Calculated properties

Within rev-vdW-DF2, HfHNCl* → HfNCl* + H* on Hf/N-terminated HfN(100) (remark: the program warned about an electronic state) is found to have a Hf-H bond length in the transition state (breaking bond) of 3.39 Å, a rigid-slab imaginary frequency at the first-order saddle point, given as a positive number of 378 cm-1, a net charge on the adsorbate at the saddle point (Bader partitioning) of -1.32 e and an E_ZPE(TS) − E_ZPE(IS) of -0.07 eV.